Calculated properties

Within HSE06 with spin–orbit coupling, conduction electrons in hafnium silicon telluride in P4/nmm, No. 129 is found to have a 300 K Seebeck coefficient when doped to 1e+18 carriers per cubic centimeter of -1 uV/K, a 300 K Seebeck coefficient when doped to 1e+19 carriers per cubic centimeter of -1 uV/K, a 300 K Seebeck coefficient when doped to 1e+20 carriers per cubic centimeter of -1 uV/K and a 300 K Seebeck coefficient when doped to 1e+21 carriers per cubic centimeter of 0 uV/K.

Conduction electrons in BaCl₂·H₂O in Pnma, No. 62 was studied in HSE06 with spin–orbit coupling, where its 300 K Seebeck coefficient when doped to 1e+18 carriers per cubic centimeter equals -381 uV/K, its 300 K Seebeck coefficient when doped to 1e+19 carriers per cubic centimeter equals -193 uV/K, its 300 K Seebeck coefficient when doped to 1e+20 carriers per cubic centimeter equals -62 uV/K and its 300 K Seebeck coefficient when doped to 1e+21 carriers per cubic centimeter equals -20 uV/K.

Within HSE06 with spin–orbit coupling, hole-type charge carriers in tungsten digermanide in Pnma, No. 62 is found to have a 300 K Seebeck coefficient when doped to 1e+20 carriers per cubic centimeter of 7 uV/K.

Within r2SCAN with spin–orbit coupling, hole-type charge carriers in Al₃LuC₃ in P6₃/mmc, No. 194 (remark: The undoped crystal's own electrons and holes change the coefficient by 10 μV/K or more up to 10¹⁹ per cm³ at 600 K and up to 10²⁰ at 900 K, and the second set's often at heavier doping and lower temperature too. Those values, of which some even have their sign reversed, hang on the gap, and on giving electrons and holes the same relaxation time. r2SCAN usually makes a gap too narrow. HSE06 gives these bands a gap of 0.70 eV) is found to have a 300 K Seebeck coefficient when doped to 1e+21 carriers per cubic centimeter of 38 uV/K.

Within HSE06 with spin–orbit coupling, holes in Ag2O3 in Fdd2 is found to have a 300 K Seebeck coefficient when doped to 1e+18 carriers per cubic centimeter of 607 uV/K, a 300 K Seebeck coefficient when doped to 1e+19 carriers per cubic centimeter of 410 uV/K, a 300 K Seebeck coefficient when doped to 1e+20 carriers per cubic centimeter of 230 uV/K and a 300 K Seebeck coefficient when doped to 1e+21 carriers per cubic centimeter of 107 uV/K.

Within HSE06 with spin–orbit coupling, holes in CuGaTe2 in P3m1 is found to have a 300 K Seebeck coefficient when doped to 1e+18 carriers per cubic centimeter of -23 uV/K, a 300 K Seebeck coefficient when doped to 1e+19 carriers per cubic centimeter of -7 uV/K, a 300 K Seebeck coefficient when doped to 1e+20 carriers per cubic centimeter of 66 uV/K and a 300 K Seebeck coefficient when doped to 1e+21 carriers per cubic centimeter of 22 uV/K.

Within HSE06 with spin–orbit coupling, conduction electrons in LaY₃B₄O₁₂ in R32, No. 155 is found to have a 300 K Seebeck coefficient when doped to 1e+18 carriers per cubic centimeter of -413 uV/K, a 300 K Seebeck coefficient when doped to 1e+19 carriers per cubic centimeter of -222 uV/K, a 300 K Seebeck coefficient when doped to 1e+20 carriers per cubic centimeter of -71 uV/K and a 300 K Seebeck coefficient when doped to 1e+21 carriers per cubic centimeter of -51 uV/K.

Within HSE06 with spin–orbit coupling, holes in CaNiO3 in P63mc is found to have a 300 K Seebeck coefficient when doped to 1e+18 carriers per cubic centimeter of 566 uV/K, a 300 K Seebeck coefficient when doped to 1e+19 carriers per cubic centimeter of 369 uV/K, a 300 K Seebeck coefficient when doped to 1e+20 carriers per cubic centimeter of 182 uV/K and a 300 K Seebeck coefficient when doped to 1e+21 carriers per cubic centimeter of 73 uV/K.